{"formula": "gaseous IrO2F2", "case": "name: difluorodioxoiridium", "xc": "ωB97X-D3(BJ)", "max. Hirshfeld spin on any one O atom": 0.38, "Hirshfeld spin population per F atom": -0.02}
{"formula": "gaseous TeO2Cl", "case": "name: chlorodioxotellurium", "xc": "ωB97X-D3(BJ)", "max. Hirshfeld spin on any one O atom": 0.86, "integrated spin density on the Cl atom (Hirshfeld partitioning)": 0.02}
{"formula": "gaseous PO2F⁺", "case": "doublet, cation of: fluorodioxophosphorus", "xc": "ωB97X-D3(BJ)", "max. Hirshfeld spin on any one O atom": 0.84, "integrated spin density on the F atom (Hirshfeld partitioning)": 0.02}
{"formula": "gaseous MnO3Cl⁺", "case": "doublet, rearranged, cation of: chlorotrioxomanganese", "xc": "ωB97X-D3(BJ)", "max. Hirshfeld spin on any one O atom": 0.62, "integrated spin density on the Cl atom (Hirshfeld partitioning)": 0.09}